Crystal & Symmetry & lab value & Theory & Remark & Formation energy [eV per atom] \\
\hline
As1 Co1 Zr1 & F$\bar{4}$3m, cubic & - & LDA & - & -0.97 \\
S3 Se1 Sn1 Ti1 & P3m1, trigonal & - & PBE+D3(BJ) & - & -0.87 \\
Hf1 Mo2 O8 V1 & P$\bar{4}$m2, tetragonal & - & r2SCAN & - & -2.57 \\
C1 N2 Nb1 Ti2 & Imm2, orthorhombic & - & PET-MAD-S 1.6 (machine-learned potential) & - & -1.49 \\
Al1 O3 Y1 & Imma, orthorhombic & Al1 O3 Y1 (perovskite, Pnma): formation enthalpy = -1813.4 kJ/mol (298 K) & r2SCAN & - & -3.62 \\
Mn2 Nb1 Ni1 O8 & C2/c, monoclinic & - & PBE+U & - & -1.84 \\
TiMo2ReS8 & Imm2 & - & PBE+D3(BJ) & - & -1.01 \\
Ba2SrHfTi2O9 & Cmmm & - & vdW-DF & - & -3.51 \\
ordered Zr$_{0.125}$Ti$_{0.875}$Si & Amm2, orthorhombic & - & PBE & doubtful: it includes the strain energy of another functional's geometry & -0.51 \\
Be2 N4 Si1 Sn1 & Aem2, orthorhombic & - & SevenNet-0+D3(BJ) (machine-learned potential) & - & -0.84 \\
Ni4 O8 Si1 Ti1 & F$\bar{4}$3m, cubic & - & RPBE & doubtful: it includes the strain energy of another functional's geometry & -1.44 \\
Li2ZrWO6 & R3 & - & PBEsol & - & -2.64 \\